Formula & Case & Method & Remark & Result \\
\hline
amorphous HfO$_2$ surface with an OH density of 6.7 nm⁻² & reaction O-H* + Ru(tmm)(CO)3 → O-Ru(CO)3(tmm·H)* (Ru(tmm)(CO)3 = tricarbonyl(trimethylenemethane)ruthenium) at a full inhibitor layer of trimethoxy(propyl)silane (bound by Si(nPr)(OMe)3 + H* → SiC5H13O2* + CH4O; 2.5 per nm²), less one molecule per cell,, 1.19 nm² supercell, gas pressure 10 Pa & transition-state theory on rev-vdW-DF2//r²SCAN+rVV10 & not checked against measurements; one patch of a glass that a learned potential made; other bonds change too; with estimated vibrations & log10 of the net rate per site in s⁻¹ at 150 °C, ignoring competing reactions -12.4; log10 of the net rate per site in s⁻¹ at 250 °C, ignoring competing reactions -10.3; log10 of the net rate per site in s⁻¹ at 350 °C, ignoring competing reactions -9.8 \\
gaseous TaCl3(OEt) & name: trichloro(ethoxo)tantalum & ωB97M-V//ωB97X-D3(BJ) & spin-contaminated & energy change on structural relaxation of the anion after vertical electron attachment -0.75 eV \\
4H-SiC & native carbon interstitial, 4H polytype, charge 0, Cs symmetry, local vibrational mode: the highest of 4, mainly a stretch of C-C & r²SCAN & the ground state's spin is unsure & change in harmonic wavenumber when the defect's carbon-12 atom is replaced by carbon-13 -27.1 cm⁻¹; harmonic frequency shift on substituting ¹³C for ¹²C at a neighbouring site 1.36 Å from the defect C atom -29.5 cm⁻¹ \\
coherent epitaxial V film on Ta(100) & 2-layer film & r²SCAN+rVV10 & - & WF 3.80 eV; shortest bond from the contact layer to a substrate Ta atom 2.79 Å; Bader atomic charge averaged over the first layer 0.18 e; layer-resolved Hirshfeld spin moment per atom of the top layer, absolute value 2.11 Bohr magnetons; ε$_d$ − E$_F$ (top layer) 1.00 eV \\
wurtzite AlN alloyed with Zn and Ta at 16.7% and 8.33% of the cation sites, respectively & unstressed single-domain crystal, disorder represented by a single Al$_{36}$Zn$_8$Ta$_4$N$_{48}$ quasirandom cell & HSE & not checked against measurements & stiffness tensor element c$_{11}$ 348 GPa; stiffness tensor element c$_{12}$ 137 GPa; stiffness tensor element c$_{13}$ 112 GPa; stiffness tensor element c$_{33}$ 318 GPa; stiffness tensor element c$_{44}$ 101 GPa \\
reaction MoCl* → Mo* + Cl* on Si-terminated tetragonal MoSi2(112) precovered with 7.3 Si per nm² & A = 1.24 nm² & r²SCAN+rVV10//rev-vdW-DF2 & the same calculation in rev-vdW-DF2 missed its lab check on clean surfaces' barriers; the surface itself rearranges; the layer rearranges into a higher form than its reference, and a lower one may exist; the saddle has no imaginary mode on a rigid slab; the search may have missed a lower arrangement of the layer & forward activation barrier from the adsorbed reactant 0.22 eV \\
lone Re atom on a one-layer-thick, defect-free h-BN membrane without a substrate & - & RPBE on r²SCAN+rVV10 geometries & not checked against measurements; assumes that the spin changes freely & barrier to cross the sheet from its landing position 4.58 eV \\
one O atom on free-standing pristine monolayer h-BN & at the transition state for passing through & HSE06-D3(BJ) on r²SCAN+rVV10 geometries & bonds of the sheet break open & theoretical E$_{LUMO}$ − E$_{HOMO}$ at Γ (72 sheet atoms per periodic cell) 5.38 eV \\
GaAs (gallium arsenide) & silicon dopant on a gallium site paired with a missing arsenic atom, spin magnetic moments of 1 and 0 μB in charge states +1 and 0, respectively & HISS & one charge is never the lowest (negative U); such values missed their lab check & vertical emission energy for radiative capture of an electron by the defect in charge state +1 0.80 eV; vertical photoionization energy for electron emission from charge state 0 1.52 eV; vertical optical emission energy, defect to valence band, charge 0 before capture 0.20 eV; vertical photoionization energy for hole emission from charge state +1 0.92 eV \\
amorphous Ga-Zn oxide (Ga:Zn = 1:2) & O atom (bonded to 2 Ga and 1 Zn; 2.75 Å from the defect) (the higher in coupling of 2 such) at an O vacancy (charge +2; the missing O was bonded to 1 Ga and 2 Zn; nearest metals Zn at 2.1 Å, Ga at 2.5 Å, Zn at 2.5 Å, Ga at 2.6 Å and Ga at 3.7 Å) & LAK on r²SCAN geometries & such values missed their lab check; a learned potential made the glass & electric quadrupole coupling constant C_Q of the O-17 nucleus 4.75 MHz \\
amorphous 10:1:1 indium-gallium-zinc oxide & O atom (bonded to 4 In; 3.94 Å from the defect) at interstitial H (charge -1; as H on metal; nearest metals In at 1.9 Å, In at 2.3 Å, In at 2.9 Å, Ga at 3.1 Å and Ga at 3.4 Å) & r²SCAN & such values missed their lab check; a learned potential made the glass; usually not the lowest form at this charge & electric quadrupole coupling constant C_Q of the O-17 nucleus 1.48 MHz; η (EFG) 0.66 \\
ligand-dissociation step Ir(cyclo[CH$_2$CHCHCHCHCH])* ⟶ Ir* + cyclo[CH$_2$CHCHCHCHCH]* at the Ir(211) surface & - & r²SCAN+rVV10//rev-vdW-DF2 & the same calculation in rev-vdW-DF2 missed its lab check; a lower path, on which other bonds change too, may exist & forward activation barrier from the adsorbed reactant 0.91 eV \\
the aqueous reaction H2O + [Si(OH)(BH3)(SiH3)2]⁻ → [Si(OH)2(BH3)(SiH3)]⁻ + SiH4 & undissociated molecules at 1 mol/L in pure water, no explicit solvent & PBE0-D3(BJ)/SMD//B3LYP-D4 & checked against only a few measurements & reaction free energy at 25 °C -80.0 kJ/mol \\
C2H4 adsorbed on Si0.5Ge0.5(100)-(2×1), with one Cl on each dimer atom & coverage 0.82 per nm², reacted: 1 of its C on 1 Ge, 1 of its C on 1 Si, inserted into a surface bond, and in the surface 1 Ge-Si bond opened & HSE06-D3//r²SCAN+rVV10 & not checked against measurements; one random arrangement of the alloy; other products may be lower & energy of reactive adsorption from the gas phase, negative for exothermic adsorption -0.82 eV \\
initially clean buckled-dimer Si(100)-p(2×2) with 10.2 Cl atoms added per nm² & one impact of a neutral 25 eV Ar atom, incident along the normal, on a line that passes 1.55 Å from Cl 0.7 Å below the top and 1.81 Å from Cl 1.9 Å below the top, slab at 0 K & RPBE on r²SCAN geometries & not checked against measurements; one trajectory, not a mean & net energy change of the relaxed slab plus any departed species at rest, relative to the pristine slab and the free projectile 2.31 eV \\
adsorbed XeF$_2$ on amorphous SiO$_2$ at an OH coverage of 4.1 groups per nm² & coverage 0.69 per nm², reacted: split into XeF (on O) and F (on Si), 1 Xe-F bond opened & r²SCAN+rVV10 & this method missed its lab check; one small patch, and a learned potential made the glass; the surface is metastable, as it has a lower form; other products may be lower & energy of reactive adsorption from the gas phase, negative for exothermic adsorption -1.10 eV \\